| Crystal | Space group | Functional | Result |
|---|---|---|---|
| orthorhombic CoIr₂ | Pnma | r2SCAN | NN Co–Ir separation 2.61 Å; closest Ir–Ir contact distance 2.63 Å |
| orthorhombic CuInHfSe₄ | Imma | r2SCAN | EFG V_zz (Cu) -1.45 ×10²¹ V/m²; asymmetry parameter of the electric field gradient at Cu 0.79; Cu NQCC (absolute value) 7.70 MHz; maximum copper nuclear quadrupole resonance (NQR) frequency 4.23 MHz; EFG V_zz (In) 8.31 ×10²¹ V/m²; asymmetry parameter of the electric field gradient at In 0.09 |
| triclinic K₂MoCl₄F₂ | P-1 | r2SCAN+U | volume 23 Å3/atom |
| cubic Mn₄AuS₈ | F-43m | r2SCAN | volume-normalized absorption cross section of a small nanosphere in water (400–700 nm) 15 μm²/μm³; volume-normalized absorption cross section of a small nanosphere in water (700–1350 nm) 6.3 μm²/μm³ |
| monoclinic Ca₂CeThAs₄ | P2/m | r2SCAN+rVV10 | 4s orbital population per As atom (occupied states) 1.6; centroid of the occupied As 4s PDOS (E_VBM = 0) -9.41 eV; 4p orbital population per As atom (occupied states) 4.1; centroid of the occupied As 4p PDOS (E_VBM = 0) -1.36 eV |
| orthorhombic LiZr₂N₃ | Immm | r2SCAN | formation enthalpy -1.7 eV per atom |
| tetragonal Ta₄Co₅Sb₅ | I-4 | r2SCAN | energy separation between the two highest valence bands 0.01 eV |
| rokühnite (FeCl₂·2H₂O) | - | r2SCAN+U+rVV10 | max. atomic-sphere spin moment m_s 3.44 Bohr magnetons |
| hexagonal MnPt₃ | P6₃/mmc | r2SCAN | magnitude of the Mn spin magnetic moment with spin-orbit coupling 4.07 Bohr magnetons; magnitude of the Pt spin magnetic moment with spin-orbit coupling 0.22 Bohr magnetons; total spin magnetization with SOC 4.71 μB per formula unit |
| monoclinic Sr₂EuReO₆ | C2/m | HSE06 | computed bandgap energy 0.3 eV |
| monoclinic CdUO₂(TeO₃)₂ | C2/m | r2SCAN+rVV10 | hole effective mass perpendicular to the bc plane 0.95 m_0; m_h* along c 2.3 m_0; hole effective mass along b 3.1 m_0 |
| ilmenite-type NaNbO3 | R-3 | r2SCAN | NN Nb–O separation 1.89 Å; NN Na–O separation 2.35 Å |